Calculated properties

Task: estimate the HSE06-D3(BJ)//r2SCAN+rVV10 with a CCSD(T) cluster correction result for the reaction SnCl2(g) + H* → SnHCl2* (insertion in a surface bond) at a surface Ge atom on H/Ge(001)-(2×1) (2.56 nm² supercell) (remark: not checked against measurements).
Answer: energy of adsorption before reaction, with negative values for bound states -0.80 eV and product energy referenced to the separated reactants -0.71 eV

Task: estimate the HSE06 on r2SCAN geometries result for an O atom (bonded to 2 Ga and 1 Zn; 3.22 Å from the defect) at an O vacancy (charge 0; the missing O was bonded to 2 In, 1 Ga and 1 Zn; nearest metals In at 1.7 Å, Ga at 1.8 Å, Zn at 2.2 Å, In at 2.4 Å and In at 3.4 Å) in amorphous In-Ga-Zn-O (In:Ga:Zn = 3:2:1) (remark: such values missed their lab check; a learned potential made the glass).
Answer: ¹⁷O C_Q 4.97 MHz

Q: What does HSE give for interstitial O near the interface of SiO2 on Si(110) (1.7 Å into the Si from interface 1, bonded to 2 Si at charge 0, bonded to 2 Si at charge -2) (remark: one site in one model; a metastable level; its rebonding leaves an atom further out short of a bond; its depth differs with its charge; this method missed its lab check)?
A: The vertical (Franck–Condon) transition level from charge state -1 to -2, above EV of Si is 1.21 eV, the reorganisation energy released in charge state -2 after vertical charge transition from -1 is 0.26 eV and the mass-weighted displacement ΔQ between charge states -1 and -2 is 2.8 amu^½ Å.

Q: What does r2SCAN+rVV10 give for a neutral Bi atom on Ge's site in Cl/Ge(001)-(2×1) (1.28 nm² supercell) (remark: includes a rearrangement of the surface; the dopant has lost some of that site's bonds)?
A: The average distance from the bismuth atom in the uppermost atomic layer to the host atoms bonded to it is 2.77 Å.

Task: estimate the HSE06 ΔSCF on r2SCAN+rVV10 geometries result for a surface Zr atom (bonded to 6 O, and to Cl of the adsorbate; 1.5 Å below the adsorbate-free surface's top heavy atom; one of 2 alike) beside intact adsorbed HfCp2Cl2 on OH-terminated m-ZrO2(-111) (4.5 bridging OH nm⁻²) (surface coverage 0.75 nm⁻²) (remark: its lab check passed, but had no case like this; partly dissociated, with a bond stretched by over 18%; its calibration, in a metal, may not carry over; at best metastable, as a reacted form is lower; a bond of the surface opens; less sure for a transition metal in a compound).
Answer: Zr 3d5/2 core ionization energy (relative to the vacuum level of the surface with no adsorbate, calibrated using one experimental peak) 186.22 eV

Task: estimate the PBEsol on r2SCAN geometries result for a Sb_V center in divanadium nitride in P-31m, trigonal (remark: not checked against measurements).
Answer: heat of solution of antimony (references: bulk Sb and bulk V) 4.89 eV

Task: estimate the PBEsol on HSE06 geometries result for an Ag_C center in carbon in Fd-3m, cubic (charge 0, spin 3/2, about Td symmetry, nucleus: C with 4 C at 1.52 to 1.55 Å, 3.93 Å from the atom with the most spin, mean of 12 alike).
Answer: isotropic ¹³C hyperfine coupling constant 11.0 MHz, axial component b of the carbon-13 hyperfine tensor (A∥ = a + 2b) 1.45 MHz and Voronoi spin population of the atom 0.034 electrons

Q: What does r²SCAN give for nickel monoaluminide in Pm-3m, cubic (uniaxial deformation normal to the (110) planes, Poisson effect suppressed) (remark: not checked against measurements; in r2SCAN an instability sets in before the peak)?
A: The ideal strength with lateral strains fixed at zero (first peak in true stress) is 30.5 GPa, the critical engineering strain εc at peak tensile stress is 21 % and the theoretical strength as a fraction of the constrained modulus is 0.094.